Computed values

Task: estimate the GGA-PBEsol result for hexagonal Pd2Ge (space group P-62m).
Answer: formation energy -0.6 eV/atom

Q: What does PET-OMat-S+D3(BJ) (machine-learned potential) give for monoclinic Sn₂Se₃S (space group C2, No. 5) (remark: doubtful: it relaxed to a cell whose proportions differ from the given one's by over 8%)?
A: The formation energy is -0.3 eV/atom.

Q: What does DFT-LDA give for Cs2PtC2 (space group P-3m1) (remark: doubtful: it includes the strain energy of another functional's geometry)?
A: The formation energy is 0.0 eV/atom.

Q: What does optB88-vdW give for rhombohedral Pb₂Zn₃Se₄Te (space group R3m, No. 160) (remark: doubtful: it includes the strain energy of another functional's geometry)?
A: The formation energy is -0.5 eV/atom.

Q: What does PET-OMat-S (machine-learned potential) give for monoclinic Pt₂Pd₂Co₃Ni (space group C2/m, No. 12)?
A: The formation energy is 0.0 eV/atom.

In experiments on Rb2O (Fm-3m), the formation enthalpy is -82.9 kcal/mol (298 K).
Q: What does DFT-LDA give for tetragonal rubidium monoxide (space group P4₂/mnm, No. 136)?
A: The formation energy is -1.2 eV/atom.

Task: estimate the SevenNet-0 (machine-learned potential) result for ScCu2Ga4 (space group R-3m) (remark: doubtful: it relaxed to a cell whose proportions differ from the given one's by over 8%).
Answer: formation energy -0.3 eV/atom

Task: estimate the DFT-LDA result for In4P3As (space group R-3m).
Answer: formation energy 0.0 eV/atom

Task: estimate the mBEEF result for Mg7BeSe8 (space group P3m1) (remark: doubtful: it includes the strain energy of another functional's geometry).
Answer: formation energy -1.3 eV/atom

Task: estimate the rev-vdW-DF2 result for orthorhombic ZnCdHg₂SeTe₃ (space group Pmm2, No. 25).
Answer: formation energy -0.3 eV/atom

Task: estimate the BEEF-vdW result for triclinic Sr₂MoWO₆ (space group P1̄, No. 2).
Answer: formation energy -2.4 eV/atom

In the lab, AuSn (hexagonal, P63/mmc) shows a formation enthalpy of -30.5 kJ/mol (298 K).
Task: estimate the r2SCAN+rVV10 result for AuSn (space group P21/m).
Answer: formation energy -0.1 eV/atom

Q: What does GGA-PBEsol give for monoclinic In₄SbP₃ (space group Cm, No. 8)?
A: The formation energy is -0.1 eV/atom.

Task: estimate the GGA-PBEsol result for tetragonal Zr₃Au₂Ga (space group P4/mmm, No. 123).
Answer: formation energy -0.6 eV/atom

Task: estimate the HSE result for trigonal SrAg₂Se₂ (space group P3̄m1, No. 164).
Answer: formation energy -1.0 eV/atom

Task: estimate the HSE result for tetragonal TaZnBi (space group I4/mmm, No. 139).
Answer: formation energy 0.0 eV/atom

Q: What does r2SCAN+D3(BJ) give for rhombohedral In₂ZrN₂ (space group R3̄m, No. 166)?
A: The formation energy is -0.7 eV/atom.

Task: estimate the HSE result for GaAl2P3 (space group C222) (remark: doubtful: it includes the strain energy of another functional's geometry).
Answer: formation energy -0.7 eV/atom

Q: What does SCAN+rVV10 give for Cu3Ge (space group Pm-3m)?
A: The formation energy is 0.0 eV/atom.

Task: estimate the MACE-MPA-0 (machine-learned potential) result for tetragonal Sr₂Sc (space group I4/mmm, No. 139).
Answer: formation energy 0.3 eV/atom

In experiments on Li2SiO3 (orthorhombic, Cmc21), the formation enthalpy is -2.8493 eV/atom (298.15 K).
Task: estimate the GGA-PBEsol result for monoclinic lithium metasilicate (space group Cc, No. 9).
Answer: formation energy -2.6 eV/atom

Q: What does HSE give for Ti6PtTe2 (space group P-62m) (remark: doubtful: it includes the strain energy of another functional's geometry)?
A: The formation energy is -0.6 eV/atom.

Q: What does DFT-LDA give for monoclinic WPtS₂Se₂ (space group C2/m, No. 12)?
A: The formation energy is -0.4 eV/atom.

Q: What does GGA-PBEsol give for TiRh2 (space group Cmmm)?
A: The formation energy is -0.7 eV/atom.

Q: What does r²SCAN give for rhombohedral Ti₃Cr₂Si₂C₇ (space group R3m, No. 160)?
A: The formation energy is -0.1 eV/atom.

Task: estimate the HSE result for Mg4RhNi (space group I422).
Answer: formation energy -0.3 eV/atom

Q: What does MS0 give for orthorhombic Ti₃Mo (space group Immm, No. 71) (remark: doubtful: it includes the strain energy of another functional's geometry)?
A: The formation energy is 0.0 eV/atom.

Task: estimate the OFR2 result for cubic CaMgLaAg (space group F4̄3m, No. 216).
Answer: formation energy -0.1 eV/atom

Q: What does HSE give for rhombohedral Pb₂Sn₂SeTe₃ (space group R3̄m, No. 166) (remark: doubtful: it includes the strain energy of another functional's geometry)?
A: The formation energy is -0.4 eV/atom.

Task: estimate the SOGGA11 result for IrSnTe (space group P21/c) (remark: doubtful: it includes the strain energy of another functional's geometry).
Answer: formation energy -0.6 eV/atom

Task: estimate the TM result for cubic SnSTe (space group F4̄3m, No. 216).
Answer: formation energy -0.3 eV/atom

Q: What does RPA@r2SCAN give for orthorhombic W₂Co (space group Cmmm, No. 65)?
A: The formation energy is 0.3 eV/atom.